Simulation summary

| compound | space group | method | result |
|---|---|---|---|
| Al4SnS7 | Pmn21 | DFT (r2SCAN) | Al–S nearest-neighbor distance 2.19 Å; Sn–S nearest-neighbor distance 2.67 Å |
| Cs2TlPaS4 | P2/m | r²SCAN+rVV10 | Pa–S nearest-neighbor distance 2.55 Å; Tl–S nearest-neighbor distance 3.12 Å; Cs–S nearest-neighbor distance 3.36 Å |
| Sc3Zr3RhTe2 | P-62m | DFT (r2SCAN) | Sc–Rh nearest-neighbor distance 2.64 Å; Zr–Te nearest-neighbor distance 3.00 Å |
| C10H2I2O2S2 | P21/c | r²SCAN+rVV10 | C–H nearest-neighbor distance 1.08 Å; C–O nearest-neighbor distance 1.23 Å; d_NN(C–C) 1.38 Å; C–S nearest-neighbor distance 1.71 Å; C–I nearest-neighbor distance 2.06 Å |
| La2PdPtSb2 | P3m1 | r²SCAN+rVV10 | Pd–Sb nearest-neighbor distance 2.66 Å; Pt–Sb nearest-neighbor distance 2.66 Å; La–Pt nearest-neighbor distance 3.24 Å; La–Pd nearest-neighbor distance 3.25 Å |
| C10H9ClO3 | P-1 | r²SCAN+rVV10 | H–O nearest-neighbor distance 0.98 Å; C–H nearest-neighbor distance 1.08 Å; C–O nearest-neighbor distance 1.25 Å; d_NN(C–C) 1.36 Å; C–Cl nearest-neighbor distance 1.82 Å |
| La5Pd2O12 | C2/m | DFT (r2SCAN) | Pd–O nearest-neighbor distance 1.98 Å; La–O nearest-neighbor distance 2.40 Å |
| Tl3SbCl6 | P21/c | r²SCAN+rVV10 | Sb–Cl nearest-neighbor distance 2.65 Å; Tl–Cl nearest-neighbor distance 3.09 Å |
| TmCu4Al8 | I4/mmm | DFT (r2SCAN) | Cu–Al nearest-neighbor distance 2.54 Å; d_NN(Cu–Cu) 2.54 Å; d_NN(Al–Al) 2.65 Å; Tm–Al nearest-neighbor distance 3.03 Å |
| TlAgF4 | Cmmm | DFT (r2SCAN) | Tl–F nearest-neighbor distance 2.10 Å; Ag–F nearest-neighbor distance 2.40 Å |
| RhAuZn2 | P4/mmm | DFT (r2SCAN) | Rh–Zn nearest-neighbor distance 2.60 Å; Au–Zn nearest-neighbor distance 2.72 Å |
| C13H13ClN2O | P-1 | r²SCAN+rVV10 | H–O nearest-neighbor distance 0.98 Å; H–N nearest-neighbor distance 1.02 Å; C–H nearest-neighbor distance 1.08 Å; C–N nearest-neighbor distance 1.32 Å; d_NN(C–C) 1.37 Å; H–Cl nearest-neighbor distance 2.15 Å |